Computed values

crystal & symmetry & system & method & result \\
\hline
RbBS3 & P21/c & Br on S's site, site 4e at 0.06 0.7 0.87 & HSE06 & trap level Et − Ev (+1/−1) 1.55 eV; trap depth Ec − Et (+1/−1) 1.92 eV \\
MgGa2O4 & P4122 & interstitial H & HSE06 & trap level Et − Ev (+1/−1) 4.39 eV; trap depth Ec − Et (+1/−1) 0.37 eV \\
Ga1 La1 Te2 & P2₁/m, #11 & N_Te, site multiplicity 2, Wyckoff letter e, coordinates 0.7 0.25 0.42 & HSE06 & acceptor ionization energy (0/−1) 0.00 eV; trap depth Ec − Et (0/−1) 1.52 eV \\
AgGaGeS4 & I-4 & interstitial H & HSE06 & trap level Et − Ev (+1/−1) 1.97 eV; trap depth Ec − Et (+1/−1) 1.10 eV \\